* AsBCs₃P(001) surface (No. 9): r²SCAN surface energy 0.21 J m⁻²
* tetrasulfur dinitride(101) surface (No. 102): r²SCAN surface energy 0.06 J m⁻²